Simulation summary

transition-state theory on optB88-vdW//r2SCAN+rVV10 gives the reaction MoCl5 → MoCl4* + Cl* at a full inhibitor layer of acetylacetone (enol) (bound by Hacac + OH* → C5H7O2* + H2O; 3.0 per nm²) on hydroxylated monoclinic ZrO<sub>2</sub> (-111) surface with a bridging OH density of 4.5 nm⁻² (1.33 nm² cell, gas at 10 Pa) (remark: not checked against measurements; an unconfirmed saddle; the adsorbed precursor is ionized, so this holds only at about one per cell; with estimated vibrations) a log k (base 10, k in s⁻¹) for the surface reaction from the adsorbed state at 400 °C of 3.5.
r2SCAN-D4/SMD//B3LYP-D4 gives the aqueous cleavage of the Si-O bond of SiF3-OGe(OH)3 (a cluster model of SiGe's oxide) by HF (3 further explicit waters, etchant at 1 mol/L, associative path) (remark: this method missed its lab check; the change with temperature is unreliable) a log10 of the pseudo-first-order Eyring rate constant per bond in s⁻¹ at 80 °C and 1 mol/L etchant of 7.9.
transition-state theory on r2SCAN+rVV10 gives tetrakis(tert-butoxo)hafnium adsorbed on a full inhibitor layer of acetic acid (bound by AcOH + OH* → C2H3O2* + H2O; 6.7 per nm²), less one molecule per cell, on amorphous HfO<sub>2</sub> with 6.7 OH/nm² (1.19 nm² cell, gas at 10 Pa) (remark: not checked against measurements; crowded by its periodic images; one patch of a glass that a learned potential made; with estimated vibrations) a log10(equilibrium coverage) of the molecularly adsorbed species at 250 °C, as a fraction of sites and with reactions neglected of -7.4.
DD-RSH-CAM gives a Zr substitutional on Al in alpha-aluminum trifluoride (space group R-3c) a nearest-neighbour Zr–F distance, charge state +1 of 1.96 Å, a displacement of Zr from the lattice site in charge state +1 of 0.01 Å, a nearest-neighbour Zr–F distance, charge state 0 of 2.02 Å, a displacement of Zr from the lattice site in charge state 0 of 0.00 Å, a nearest-neighbour Zr–F distance, charge state -1 of 1.93 Å and a displacement of Zr from the lattice site in charge state -1 of 0.59 Å.
r2SCAN+rVV10 predicts that a full inhibitor layer of methanesulfonic acid (bound by MeSO3H → CH3SO3* + ½ H2) on bare Cu(111) surface (1.48 nm² cell, 5.4 molecules per nm²) has an average oxygen–copper distance for the bonds that attach the adsorbate to the surface of 2.07 Å, an average Bader partial charge of the largest surface-bound fragment of a molecule of -0.69 e and a shift in the slab cell's dipole moment on inhibitor coverage, relative to the uninhibited surface (positive end towards vacuum counted as positive) of 0.70 e Å.
DFT (r2SCAN) gives a Zn atom (neighbours O at 1.96, 1.96, 2.02 and 2.06 Å; nearest metal Zn at 2.79 Å; 4.03 Å from the defect) at an O vacancy (charge +1; the missing O was bonded to 2 Ga and 1 Zn; nearest metals Zn at 1.8 Å, Ga at 1.9 Å, Ga at 2.3 Å, Zn at 2.8 Å and Ga at 3.4 Å) in amorphous Ga-Zn oxide (Ga:Zn = 1:2) (remark: not checked against measurements; a learned potential made the glass; it may ionize in a larger cell; the isotropic part lacks core polarization; this form is never the stable one in HSE06) an A<sub>iso</sub>(⁶⁷Zn) of 21.5 MHz, a smallest-magnitude ⁶⁷Zn A-tensor principal component of 20.2 MHz, an intermediate-magnitude ⁶⁷Zn A-tensor principal component of 21.2 MHz and a ⁶⁷Zn HFC tensor principal value of greatest magnitude of 22.9 MHz.
r2SCAN+rVV10 with HSE06 band edges predicts that a Co substitutional on W in 2H-tungsten diselenide (remark: such peaks were too low in GaN; this method missed its lab check on levels) has a peak emission energy E<sub>em</sub> for hole capture at charge -1 (if radiative) of 0.72 eV.
DFT (r2SCAN) predicts that N at a substitutional site in cubic diamond (carbon) (in its lowest form at each charge) has a triply degenerate eigenvalue of the elastic dipole tensor (q = +1, E<sub>F</sub> = E<sub>v</sub>, > 0 for dilatation of the crystal) of -0.5 eV.
harmonic transition-state theory on optB88-vdW//rev-vdW-DF2 predicts that the reaction MoOCl2* → MoOCl* + Cl* on Mo(110) (remark: the same calculation in rev-vdW-DF2 missed its lab check on barriers) has a log10 k<sub>fwd</sub> (s⁻¹) at 200 °C of 11.0, a log10 k<sub>fwd</sub> (s⁻¹) at 300 °C of 11.3, a log10 k<sub>fwd</sub> (s⁻¹) at 400 °C of 11.4 and a log10 of the reverse reaction rate per site in s⁻¹ at unit coverages and 300 °C of 6.0.
DFT-LDA gives monolayer MoSSe (S-Mo-Se from bottom to top) on monolayer MoSe<sub>2</sub> with AbA CbC stacking (sites lettered from the bottom, anions in capitals, strained to a common lattice) (remark: not checked against measurements) an energy relative to AbA BaB stacking of 25.45 meV per unit cell, a spacing of the atomic planes bounding the van der Waals gap of 3.029 Å, a dipole potential step (upper vacuum relative to lower vacuum) of 567.4 mV, an interlayer shear mode frequency in the rigid-layer approximation of 15.7 cm-1 and an out-of-plane rigid-layer mode frequency of 27.6 cm-1.
transition-state theory on rev-vdW-DF2//r2SCAN+rVV10 predicts that the reaction C2H3O2* + H2O → AcOH + OH* at a full inhibitor layer of acetic acid (bound by AcOH → C2H3O2* + ½ H2; 7.6 per nm²) on bare Ru(0001) surface (1.57 nm² cell, gas at 10 Pa) (remark: r2SCAN+rVV10 missed its lab check on layers' densities and losses; includes a rearrangement of the surface) has a log10 of the site-normalized net reaction rate in s⁻¹ at 150 °C, with competing channels neglected of -9.4, a log10 of the site-normalized net reaction rate in s⁻¹ at 250 °C, with competing channels neglected of -6.7, a log10 of the site-normalized net reaction rate in s⁻¹ at 350 °C, with competing channels neglected of -5.3 and a log10 of the site-normalized net reaction rate in s⁻¹ at 450 °C, with competing channels neglected of -4.4.
r2SCAN + T-matrix and Boltzmann transport predicts that a Mn substitutional on C in 3C-silicon carbide (charge +1, 2 unpaired electrons, Mn relaxed off the site, like an interstitial beside a vacancy, no free-carrier scattering, 1e20 defects/cm³) (remark: this method missed its lab check on dopants that give free carriers; the defect's scattering is probably a little low; leaves out scattering by the defect's spin or reorientation) has a mean defect scattering rate of 2 THz phonons of 0.48 ns⁻¹, a mean defect scattering rate of 3 THz phonons of 3.7 ns⁻¹, a mean defect scattering rate of 4 THz phonons of 35 ns⁻¹, a mean defect scattering rate of 6 THz phonons of 260 ns⁻¹, a mean defect scattering rate of 8 THz phonons of 190 ns⁻¹ and a mean defect scattering rate of 12 THz phonons of 140 ns⁻¹.
binary-encounter-Bethe (BEB) theory on Hartree-Fock orbitals with an ωB97M-V threshold predicts that gaseous BH3(CO) (name: carbonyltrihydridoboron) (remark: not checked against measurements) has a Maxwell-averaged electron ionisation rate coefficient ⟨σv⟩ at T<sub>e</sub> = 2 eV of 6.9e-17 m³/s, a Maxwell-averaged electron ionisation rate coefficient ⟨σv⟩ at T<sub>e</sub> = 3 eV of 7.5e-16 m³/s, a Maxwell-averaged electron ionisation rate coefficient ⟨σv⟩ at T<sub>e</sub> = 5 eV of 5.9e-15 m³/s and a Maxwell-averaged electron ionisation rate coefficient ⟨σv⟩ at T<sub>e</sub> = 10 eV of 3.5e-14 m³/s.
HSE06 on r2SCAN geometries gives an O atom (bonded to 1 In and 3 Zn; 3.91 Å from the defect) at interstitial H (charge +1; as a hydroxyl; nearest metals Zn at 2.4 Å, Zn at 2.4 Å, Zn at 2.4 Å, Zn at 2.5 Å and Zn at 2.5 Å) in amorphous indium-zinc oxide (1:5 In:Zn) (remark: such values missed their lab check; a learned potential made the glass) a C_Q(¹⁷O) of 2.47 MHz.
HSE06 on r2SCAN geometries predicts that an In atom (with a share of the trapped electrons; neighbours O at 2.13, 2.16, 2.22 and 2.28 Å; nearest metal In at 2.94 Å; 2.8 Å from the defect) at interstitial H (charge -1; as a hydroxyl; nearest metals Zn at 2.3 Å, In at 2.5 Å, In at 2.8 Å, Zn at 2.8 Å and Ga at 3.1 Å) in amorphous In-Ga-Zn-O (In:Ga:Zn = 1:1:2) (remark: such values missed their lab check, which had only other elements; a learned potential made the glass; it may ionize in a larger cell; metals trap two of the electrons, and in HSE06 such forms are almost never as stable as charge +1; includes a lasting rearrangement of the glass) has a ¹¹⁵In C_Q of 179 MHz and an electric field gradient asymmetry parameter of 0.28.
scalar-relativistic r2SCAN gives an isolated pair of neutral C and Ti atoms (lowest electronic state found, spin-unrestricted) (remark: spin-contaminated, so the true ground state's may differ) a net number of unpaired electrons at 0.4 Å of 0.00, a net number of unpaired electrons at 0.45 Å of 0.00, a net number of unpaired electrons at 0.5 Å of 0.00 and a net number of unpaired electrons at 1 Å of 0.00.